- process HF + SiH(NH₂)₂(SiH₃) → SiHF(NH₂)₂ + SiH₄ in the aqueous phase, non-ionized species at 1 mol·L⁻¹ in pure water, solvent not modeled explicitly: r2SCAN-D4/SMD//B3LYP-D4 (remark: checked against only a few measurements; the continuum hydrates HF too weakly) ΔrG(25 °C) -164.9 kJ mol⁻¹
- process HF + SiF(OH)₃ → H₂O + SiF₂(OH)₂ in the aqueous phase, non-ionized species at 1 mol·L⁻¹ in pure water, solvent not modeled explicitly: PBE0-D3(BJ)/SMD//B3LYP-D4 (remark: checked against only a few measurements; the continuum hydrates HF too weakly) ΔrG(25 °C) -27.6 kJ mol⁻¹
- reaction H₃PO₄ + Zr(OH)₃(OZrF₃) → ZrF₃(OP(O)(OH)₂) + Zr(OH)₄ in aqueous solution, non-ionized species at 1 mol·L⁻¹ in pure water, solvent not modeled explicitly: r2SCAN-D4/SMD//B3LYP-D4 (remark: checked against only a few measurements) ΔrG(25 °C) 5.1 kJ mol⁻¹
- process H₂O + GeH₃(GeH₃) → GeH₄ + GeH₃(OH) in the aqueous phase, non-ionized species at 1 mol·L⁻¹ in pure water, solvent not modeled explicitly: PBE0-D3(BJ)/SMD//B3LYP-D4 (remark: checked against only a few measurements) ΔrG(25 °C) 15.5 kJ mol⁻¹